First-principles data

crystal & space group & method & result \\
\hline
UMn₂Na₃S₆ & C2/m & r2SCAN & Vzz at the Mn nucleus 0.78 ×10²¹ V/m²; asymmetry parameter η of the Mn EFG tensor 0.01; Mn NQCC (absolute value) 6.20 MHz; highest Mn NQR frequency 1.86 MHz \\
CuRhBa₂Sb₂ & P6̄m2 & r2SCAN+rVV10 & Vzz at the Cu nucleus 7.63 ×10²¹ V/m²; asymmetry parameter η of the Cu EFG tensor 0.00; Cu NQCC (absolute value) 40.6 MHz; highest Cu NQR frequency 20.3 MHz \\
hexagonal Rb3Sb & P63/mmc & r2SCAN+rVV10 & Vzz at the Sb nucleus 3.09 ×10²¹ V/m²; asymmetry parameter η of the Sb EFG tensor 0.00; Sb NQCC (absolute value) 40.6 MHz; highest Sb NQR frequency 12.2 MHz \\
Pd₅ScLaSi₂ & P4/mmm & r2SCAN & Vzz at the La nucleus -0.90 ×10²¹ V/m²; asymmetry parameter η of the La EFG tensor 0.00; La NQCC (absolute value) 4.50 MHz; highest La NQR frequency 0.964 MHz; Vzz at the Sc nucleus -1.01 ×10²¹ V/m²; asymmetry parameter η of the Sc EFG tensor 0.00 \\
SnZrY & P4/nmm & r2SCAN & Vzz at the Sn nucleus -0.53 ×10²¹ V/m²; asymmetry parameter η of the Sn EFG tensor 0.00 \\
ZrNb & P4/nmm & r2SCAN & Vzz at the Zr nucleus -2.06 ×10²¹ V/m²; asymmetry parameter η of the Zr EFG tensor 0.00; Zr NQCC (absolute value) 8.77 MHz; highest Zr NQR frequency 2.63 MHz; Vzz at the Nb nucleus 5.31 ×10²¹ V/m²; asymmetry parameter η of the Nb EFG tensor 0.00 \\
ScRhSi2 & Pnma & r2SCAN & Vzz at the Sc nucleus -2.01 ×10²¹ V/m²; asymmetry parameter η of the Sc EFG tensor 0.36; Sc NQCC (absolute value) 10.7 MHz; highest Sc NQR frequency 2.26 MHz; Vzz at the Rh nucleus -3.47 ×10²¹ V/m²; asymmetry parameter η of the Rh EFG tensor 0.52 \\
Fe₅MoHf₆ & Cmmm & r2SCAN & Vzz at the Mo nucleus -1.28 ×10²¹ V/m²; asymmetry parameter η of the Mo EFG tensor 0.36; Mo NQCC (absolute value) 0.683 MHz; highest Mo NQR frequency 0.200 MHz \\